Formula, Space group, Case, Theory, Remark, Result
polar orthorhombic Hf₀.₅Zr₀.₅O₂(001) thin film (space group Pca2_1) with silicon-terminated CoSi₂(001) top and bottom electrodes shorted together, -, "8 cation planes thick, ordered alloy, fluorite-type CoSi2 strained to fit the film, abrupt single-domain model, polarization counted from cubic fluorite, with 1/2 F added for each outermost cation at its top interface, polarized away from the top interface, at the interface that the polarization points toward", r2SCAN+rVV10, not checked against measurements; the electrode is strained by up to 5.1%; an electrode reconstructed, areal density of contacts from the film's O to the electrode's Si 7.6 per nm²; shortest length of contacts from the film's O to the electrode's Si 1.73 Å; mean length of contacts from the film's O to the electrode's Si 1.73 Å; areal density of contacts from the film's Hf to the electrode's Si 15.1 per nm²; shortest length of contacts from the film's Hf to the electrode's Si 2.82 Å; mean length of contacts from the film's Hf to the electrode's Si 2.96 Å
titanium aluminide, P4/mmm, "He diffusing interstitially, in the fastest direction, along [001], under 1 bar of He, as if the solution stayed dilute and no compound formed", r2SCAN + harmonic transition-state theory, "not checked against measurements; run without spin, though r2SCAN would give the crystal moments", log10 of the permeability in atoms/(m s) (100 °C) -35.8; log10 of the permeability in atoms/(m s) (400 °C) -12.5; log10 of the permeability in atoms/(m s) (800 °C) -1.7
an O vacancy near the interface of Al2SiO5 on GaN(0001), -, "3.7 Å into the amorphous Al2SiO5 from interface 2, the N face, (000-1), of GaN against Al2SiO5, at a site bonded to 1 Al + 1 Si", r2SCAN, one site in one model; includes a wider rearrangement of the stack; not converged with the cell's size; a lower structure may be missing; the same calculation in HSE06 missed its lab check, effective correlation energy U (charge +1) -0.73 eV
"GaN, layered hexagonal, buckling suppressed by constraint, Dy dopant on 4.17% of cation sites", -, "stress-free, one quasi-random Ga46Dy2N48 cell", r2SCAN+rVV10, -, effective coordination number of Ga 3.5; mean bond length of Ga 1.944 Å; effective coordination number of Dy 4.5; mean bond length of Dy 2.216 Å; effective coordination number of N 3.5; mean bond length of N 1.948 Å